Computed values

orthorhombic PtAuGa2 [Pmc2_1] by mBEEF → average DOS within approximately ±0.2 eV of the Fermi level 0.274 states/eV per atom
NbCo4Ni [F-43m], Ta substituting for Nb, 1 in 4 by AM05 (remark: doubtful: it includes the strain energy of another functional's geometry) → substitution energy -0.18 eV
monoclinic Cs2PtTe2 [C2/m] by TM → V/N 37.3 Å^3/atom
monoclinic ordered Sr0.2Ca0.8S [C2/m], (100)-oriented surface, 17.5 Å thin film by r²SCAN → surface energy σ 1.32 J/m^2
monoclinic CoAg3Cu2 [C2/m], (110)-oriented surface, 10.3 Å thin film by vdW-DF-C09 → electron work function 4.28 eV
Fe2Ni [Pnma] by BLYP → average DOS within approximately ±0.4 eV of the Fermi level 0.946 states/eV per atom, spin polarization near EF -47.65 %, maximum site-projected spin moment 2.630 Bohr magnetons
tetragonal LaZnPO [P4/nmm], (100)-oriented surface, 12.0 Å thin film by LDA → IP 4.05 eV
tetragonal La2Cu3GaGe4 [P-4m2] by PBEsol → average DOS within approximately ±0.4 eV of the Fermi level 0.276 states/eV per atom
SbBO3, P substituting for Sb in a sheet, 1 in 6 by r²SCAN (remark: doubtful) → IP 6.15 eV
ordered BiSbS1.5Te1.5, two-dimensional structure by HSE12 → IP 5.42 eV
tetragonal KInTe2 [I4/mcm], (100)-oriented surface, 12.8 Å thin film by r²SCAN → CBM depth below vacuum 3.94 eV
monoclinic Au5In [P2/m], neutral In-on-Au antisite (site 2 of 3), 36-site supercell by BEEF-vdW → average DOS within approximately ±0.4 eV of the Fermi level 0.290 states/eV per atom
CaTaNO2 [I4/mcm] by r²SCAN → E_f -2.63 eV per atom
rhombohedral PdNi3 [R-3m], (11-20)-oriented surface, 6.4 Å thin film by r²SCAN → magnetic moment per atom 0.68 Bohr magnetons per atom
C15 Laves phase TaV2, Cd atom occupying a Ta lattice site, 1 out of 8 by PBEsol → substitution energy 1.49 eV
monoclinic ordered Ga0.2Al0.8P0.2As0.8 [Cm], Se atom occupying an As lattice site (site 4 of 4), 1 out of 16 by HSE06 → calculated largest gap near EF 1.941 eV, calculated energy separation between the highest filled and lowest empty states 0.000 eV
hexagonal BaMg6Au4 [P-6m2] by r²SCAN+D4 (remark: doubtful: it includes the strain energy of another functional's geometry) → E_f -0.56 eV per atom
orthorhombic Cr5Al [Cmmm] by PBEsol+DMFT → highest long-lived on-site d-electron moment in the paramagnetic (PM) phase 1.258 Bohr magnetons, instantaneous d-shell moment (maximum over sites) 2.395 Bohr magnetons
Sr3SeTe2 [P-3m1] by r²SCAN (remark: doubtful) → CBM effective mass 0.37 m0
CrPd6Ga [P4/mmm], Pt substituting for Pd (next to 4 Cr and 8 Pd), 1 in 24 by PBEsol → average DOS within approximately ±0.4 eV of the Fermi level 0.965 states/eV per atom, spin polarization near EF 40.96 %, net spin magnetization integrated over the cell 9.424 Bohr magnetons, maximum site-projected spin moment 2.627 Bohr magnetons
Y3Sn7 [Cmmm], neutral Sn vacancy (site 2 of 4), 30-atom cell, Y-rich by HSE06 (remark: doubtful: it includes the strain energy of another functional's geometry) → E_form 0.80 eV
rhombohedral Ag7In6 [R-3m] by BEEF-vdW (remark: doubtful) → average DOS within approximately ±0.4 eV of the Fermi level 0.356 states/eV per atom
tetragonal Tl2TiFCl4 [P4/mmm], Br atom occupying a Cl lattice site, 1 out of 16 by PBEsol+U → net spin magnetization integrated over the cell 4 Bohr magnetons, maximum site-projected spin moment 0.919 Bohr magnetons
triclinic ordered Sn0.4Ge0.2Si0.4 [P1] by DD-r²SCANH → calculated largest gap near EF 0.741 eV, calculated energy separation between the highest filled and lowest empty states 0.741 eV